Calculated properties

| Compound | Space group | Case | Theory | Remark | Result |
|---|---|---|---|---|---|
| monoclinic hafnium(IV) oxide | - | P atom occupying a Hf lattice site (P_Hf), net magnetization 0 μB (q = +1), 1 μB (q = 0), metastable geometry for q = 0 | r2SCAN meta-GGA | one charge is never the lowest (negative U); the host also self-traps holes; such energies were too low in their lab check | classical (Franck-Condon) emission energy for radiative hole capture at charge 0 3.15 eV |
| hexagonal gallium mononitride | - | interstitial W atom (W_i), net magnetization 2 μB (q = +2), 1 μB (q = +1), metastable geometry for q = +2 | DD-r²SCAN | such values missed their lab check | vertical emission energy for radiative electron capture at charge state +2 0.44 eV; vertical excitation energy from the defect level to the CBM, initial charge state +1 2.50 eV; classical (Franck-Condon) emission energy for radiative hole capture at charge +1 1.19 eV; vertical absorption energy for exciting a valence band electron to the defect at charge +2 3.25 eV |
| diamond cubic elemental silicon | - | substitutional S dopant paired with an interstitial Ni atom (S_Si–Ni_i), net magnetization 0 μB (q = 0), 1 μB (q = -1), metastable geometry for q = 0 | DD-r²SCAN | it has rearranged away from the named sites; such values missed their lab check | vertical emission energy for radiative electron capture at charge state 0 0.34 eV; vertical excitation energy from the defect level to the CBM, initial charge state -1 0.54 eV; classical (Franck-Condon) emission energy for radiative hole capture at charge -1 0.61 eV; vertical absorption energy for exciting a valence band electron to the defect at charge 0 0.81 eV |
| β-Si3N4 | P63/m | Ir on Si's site, net spin 2 μB at charge -1 and 1 μB at charge -2 | HSE06 hybrid DFT | the spin is unsure; such energies were too low in their lab check | vertical emission energy for radiative electron capture at charge state -1 0.99 eV; vertical excitation energy from the defect level to the CBM, initial charge state -2 2.65 eV; classical (Franck-Condon) emission energy for radiative hole capture at charge -2 3.12 eV; vertical absorption energy for exciting a valence band electron to the defect at charge -1 4.78 eV |
| zinc-blende SiGe | F-43m | Se on Si's site, an ordered alloy, net spin 0 μB at charge +2 and 1 μB at charge +1 | r2SCAN meta-GGA | such energies were too low in their lab check | vertical emission energy for radiative electron capture at charge state +2 0.60 eV; vertical excitation energy from the defect level to the CBM, initial charge state +1 0.66 eV; classical (Franck-Condon) emission energy for radiative hole capture at charge +1 0.12 eV; vertical absorption energy for exciting a valence band electron to the defect at charge +2 0.18 eV |
| alpha-quartz silicon(IV) oxide | P3221 | Mg atom occupying a Si lattice site paired with an interstitial H atom (Mg_Si–H_i), net magnetization 0 μB (q = +1), 1 μB (q = 0), metastable geometry for q = +1 | HISS | it has rearranged away from the named sites; a lower electronic state was found; such values missed their lab check | vertical emission energy for radiative electron capture at charge state +1 1.28 eV; vertical absorption energy for exciting a valence band electron to the defect at charge +1 7.70 eV |
| beta-gallium oxide | - | technetium substitutional on gallium, Ga site, CN = 4 (O), d_avg = 1.84 Å, M = 1 μB (q = +3), 2 μB (q = +2), metastable at q = +2 | HISS | such values missed their lab check | vertical emission energy for radiative electron capture at charge state +3 2.80 eV; vertical excitation energy from the defect level to the CBM, initial charge state +2 5.25 eV |
| indium gallium zinc oxide | P2/m | N atom occupying an O lattice site (N_O), cation-ordered structure, O site coordinated by 2 Ga + 2 Zn (mean distance 1.99 Å), total magnetic moment 2 μB for q = +3 and 1 μB for q = +2 | DD-r²SCAN | one charge is never the lowest (negative U); the spin is unsure; an unsure charge correction; such values missed their lab check | vertical emission energy for radiative electron capture at charge state +3 0.71 eV; vertical excitation energy from the defect level to the CBM, initial charge state +2 3.89 eV; classical (Franck-Condon) emission energy for radiative hole capture at charge +2 0.20 eV; vertical absorption energy for exciting a valence band electron to the defect at charge +3 3.37 eV |
| beta-carborundum | - | Si vacancy (V_Si), net magnetization 2 μB (q = 0), 3 μB (q = -1), metastable geometry for q = 0 | HSE06 hybrid DFT | may be a broken-symmetry spin state; such energies were too low in their lab check | vertical emission energy for radiative electron capture at charge state 0 0.67 eV; vertical excitation energy from the defect level to the CBM, initial charge state -1 1.13 eV; classical (Franck-Condon) emission energy for radiative hole capture at charge -1 1.10 eV; vertical absorption energy for exciting a valence band electron to the defect at charge 0 1.55 eV |
| monoclinic ZrO2 | P21/c | S on O's site, on the O site with 3 Zr neighbours at a mean 2.09 Å, net spin 0 μB at charge +4 and 1 μB at charge +3 | HSE06 hybrid DFT | it has rearranged away from the named sites; one charge is never the lowest (negative U); such energies were too low in their lab check | vertical emission energy for radiative electron capture at charge state +4 1.27 eV |
| hexagonal lanthanum sesquioxide | P-3m1 | O vacancy (V_O), O sublattice position coordinated by 4 La atoms, mean separation 2.39 Å, total spin magnetization 1 μB (charge state -1), 2 μB (charge state -2), metastable state of the -1 defect | r2SCAN meta-GGA | one charge is never the lowest (negative U); the spin is unsure; the host also self-traps holes; such energies were too low in their lab check | classical (Franck-Condon) emission energy for radiative hole capture at charge -2 3.24 eV |
| sapphire (aluminum(III) oxide) | - | P atom occupying an Al lattice site (P_Al), total magnetization (μB): 1 for q = -1, 0 for q = -2 | HISS | such values missed their lab check | vertical emission energy for radiative electron capture at charge state -1 0.77 eV; vertical excitation energy from the defect level to the CBM, initial charge state -2 4.73 eV; classical (Franck-Condon) emission energy for radiative hole capture at charge -2 4.71 eV; vertical absorption energy for exciting a valence band electron to the defect at charge -1 8.68 eV |